First-principles data

Task: estimate the r2SCAN result for In7Ge3 [P-3, trigonal].
Answer: net spin moment 0.0 μB/atom

Q: What does r2SCAN give for MnCo2Ir [P4/nmm, tetragonal]?
A: The net spin moment is 2.0 μB/atom.

Q: What does r²SCAN+rVV10 give for Sn2GeAs4 [I-42m, tetragonal]?
A: The net spin moment is 0.0 μB/atom.

Task: estimate the r2SCAN result for LiMn5Te6 [P-31m, trigonal].
Answer: net spin moment 0.4 μB/atom

Q: What does r2SCAN give for Ti5Ga3O [P63/mcm] (remark: the magnetic order is undecided)?
A: The net spin moment is 0.0 μB/atom.

Task: estimate the r2SCAN result for BaAuInO4 [Pnna, orthorhombic].
Answer: net spin moment 0.0 μB/atom

Task: estimate the r²SCAN+U result for Ca2TiF6 [P-31m, trigonal] (remark: the magnetic order is undecided).
Answer: net spin moment 0.2 μB/atom

Q: What does r²SCAN+rVV10 give for Ni9Cu3Ge10Si2 [P3, trigonal]?
A: The net spin moment is 0.0 μB/atom.

Q: What does r²SCAN+U+rVV10 give for Fr4MnCl6 [I4/mmm, tetragonal]?
A: The net spin moment is 0.0 μB/atom.

Task: estimate the HSE06+D3 result for RhVS4 [Pnma, orthorhombic] (remark: the magnetic order is undecided).
Answer: net spin moment 0.3 μB/atom

Task: estimate the r2SCAN result for La6VN [Cmcm, orthorhombic].
Answer: net spin moment 0.0 μB/atom

Q: What does r2SCAN give for Ti3Ga2 [I4/mmm, tetragonal]?
A: The net spin moment is 0.0 μB/atom.

Q: What does r²SCAN+rVV10 give for LaTiSbS6 [Cmc21, orthorhombic]?
A: The net spin moment is 0.0 μB/atom.

Q: What does r²SCAN+rVV10 give for ScGe3As5 [P4/nmm, tetragonal]?
A: The net spin moment is 0.0 μB/atom.

Task: estimate the r2SCAN result for GdV [C2/c, monoclinic] (remark: the magnetic order is undecided).
Answer: net spin moment 3.2 μB/atom

Task: estimate the r2SCAN result for Be6Al2O9 [P-31m, trigonal].
Answer: net spin moment 0.0 μB/atom